We ran Tsu-Esaki tunnelling with the PBEsol/HSE06 barrier and PBEsol band mass on the TiN/HfO2 (2.1 nm)/SiO2 (0.5 nm) stack with 1 Y in the cap plane, 3 N in the O plane and 4 Mo in the contact plane and found that its log10 of the gate leakage J_leak is -5.40 A/cm².